Calculated properties

Pt₆ZnAl (P4/mmm), Ge incorporated on the Al sublattice, 1 in every 4 substituted
functional: SCAN
average DOS within approximately ±0.4 eV of the Fermi level: 0.556 states/eV per atom

bct Sn (I4/mmm), neutral C interstitial, 32-atom cell
functional: PBE+D3
remark: doubtful: the k-mesh, or the interpolation on it, may be too coarse
average DOS within approximately ±0.4 eV of the Fermi level: 0.561 states/eV per atom

L12 Ag₃In
functional: PW91
remark: doubtful
average DOS within approximately ±0.4 eV of the Fermi level: 0.342 states/eV per atom

Ru₂Pt₂NiAl₅ (P4mm)
functional: DFT-PBE
average DOS within approximately ±0.4 eV of the Fermi level: 0.420 states/eV per atom

IrPtGeSi (Pmc2₁), neutral missing Pt atom, supercell size: 32 atoms
functional: DFT-PBE
average DOS within approximately ±0.4 eV of the Fermi level: 0.215 states/eV per atom

TaMoS₂Te₂ (P6̄m2), Sb incorporated on the Mo sublattice, 1 in every 4 substituted
functional: DFT-PBEsol
remark: doubtful
average DOS within approximately ±0.4 eV of the Fermi level: 0.571 states/eV per atom

ordered YPtSn₀.₂₅Ge₀.₇₅ (P4̄3m)
functional: DFT (LDA)
average DOS within approximately ±0.4 eV of the Fermi level: 0.952 states/eV per atom

AgCuAl2 (P2/m), neutral Ag vacancy, 32-atom cell
functional: DFT-r2SCAN
average DOS within approximately ±0.4 eV of the Fermi level: 0.325 states/eV per atom

ZrW₂ (Fd3̄m)
functional: DFT-PBE
average DOS within approximately ±0.4 eV of the Fermi level: 0.493 states/eV per atom

Fe₂Pt₃Ni₃ (Pmm2), Pd incorporated on the Pt sublattice (site 2 of 2), Pd doping level: 16.7%
functional: DFT-r2SCAN
average DOS within approximately ±0.4 eV of the Fermi level: 0.593 states/eV per atom
spin polarization ratio near the Fermi energy: -51.55 %
total spin moment m_s of the cell: 20.59 μ_B
largest on-site spin moment: 3.406 μ_B

Ta3Nb4VC5N3 (Cm)
functional: DFT-PBE
average DOS within approximately ±0.4 eV of the Fermi level: 0.581 states/eV per atom

TiCoSi (P31m)
functional: DFT (LDA)
average DOS within approximately ±0.4 eV of the Fermi level: 0.722 states/eV per atom